r2SCAN+rVV10 gives XeF2 adsorbed on the clean InP(110) surface (adsorbed as the whole molecule, 0.68 per square nanometre) (remark: at best metastable, as a reacted form is lower in r2SCAN+rVV10) a largest-magnitude change in Xe-F bond length on adsorption (signed) of 0.100 Å.